compound; space group; system; method; remark; lowest optical phonon at the zone centre (negative if imaginary) [cm⁻¹]
As2CdPb; Amm2; -; PET-OMAD-S (machine-learned potential); -; 24.71
Ta5W2; C2/m; -; MACE-MPA-0 (machine-learned potential); -; 92.87
Pb4N2BrI; R-3m; -; MACE-MPA-0 (machine-learned potential); -; 15.03
Co9Hf2Ta; R-3m; -; PET-OMat-S (machine-learned potential); -; 69.60
As7B3Ga4; R3m; -; PET-OMAD-S+D3(BJ) (machine-learned potential); -; 37.27
Ag2AlTi; P4/mmm; -; HSE06; -; 85.82
Hf2ZnAl; Amm2; -; MACE-MPA-0 (machine-learned potential); -; 85.81
GaNaNi2; P63/mmc; -; HSE06; -; 31.30
Fe2O6SrZr; P4/mmm; -; SevenNet-0 (machine-learned potential); -; -268.2
SrBi2Se6; P-31m; -; SevenNet-0 (machine-learned potential); -; -94.71
Cd3S3Te2Zn2; R3m; -; PBEsol; -; 24.68
AlCo8Ti3; P3m1; -; MACE-MPA-0 (machine-learned potential); -; 53.75
Y5P4Sb; R-3m; -; PET-OMAD-S (machine-learned potential); -; 71.46
GeIn2La6Sn; F222; -; PBEsol; -; -31.74
WS2 (tungsten disulfide); -; free-standing 2D crystal, -1% equibiaxial in-plane strain; PBEsol; -; 297.1
Ge2Pt2Y; P4/nmm; 9 GPa; CHGNet 0.3.0 (machine-learned potential); -; 25.24
Cr2Mo5; C2/m; -; PBEsol; -; 138.5
2H-cadmium iodide; -; -; LDA; -; 61.87
Al6Cu3Mo; P3m1; -; SevenNet-0 (machine-learned potential); -; 57.35
LiSr2AgO4; P4/mmm; -; SevenNet-l3i5 (machine-learned potential); -; 86.48
Al3Mo; P63/mmc; -; EAM (force field); -; 60.54
ReSnTe4; C2/m; -; rVV10; -; 38.80
N3Sc2Sn; P-3m1; -; PET-OMAD-S (machine-learned potential); -; 121.4
Ag3KLi2O6; C2/m; -; MACE-MPA-0 (machine-learned potential); -; -44.99
Ba2Fe3O5; Cmmm; -; PET-OMat-S (machine-learned potential); doubtful: it relaxed to a cell whose proportions differ from the given one's by over 8%; -99.51
N6WZr3; Cmc21; -; PET-OMAD-S (machine-learned potential); -; 86.39
B4NbV2; Immm; -; PET-OMat-S (machine-learned potential); -; 223.3
Cl6PdRa; R-3m; -; PET-MAD-S 1.6 (machine-learned potential); -; -27.17
TaNiCo2; P4/mmm; -; PET-OMat-S (machine-learned potential); -; 152.5
NbS4Y; C2/c; -; MACE-MPA-0 (machine-learned potential); -; 57.41
SbGaN2; R-3m; -; SevenNet-0 (machine-learned potential); -; -375.3
Co2Ge3Hf3V; Amm2; -; PBEsol; -; 82.04